Calculated properties

Rb2MnBr4 (#139) by r²SCAN+U+rVV10 shifted to the HSE06 gap => onset of direct absorption at 1 per μm 5.10 eV, computed onset above band gap 0.48 eV, onset of direct absorption at 10 per μm 5.28 eV, direct absorption at 589 nm 0.00 per μm, efficiency of an ideal solar cell 0.5 μm thick by direct absorption 0.0 %
RbCmSe2 (#166) by r²SCAN+rVV10 => electrons per atom (filled shells, Rb 4p) 6.0, band centre from the valence band top (filled shells, Rb 4p) -10.49 eV, electrons per atom (filled shells, Cm 6d) 1.8, electrons per atom (filled shells, Cm 5f) 7.1, band centre from the valence band top (filled shells, Cm 5f) -2.46 eV, electrons per atom (filled shells, Se 4p) 4.8
CaSc2S3 (P-3m1) by DFT-r2SCAN => volume 19.2 Å³ per atom
CsPb2GaCl8 (#2) by r²SCAN+rVV10 => volume 28.7 Å³ per atom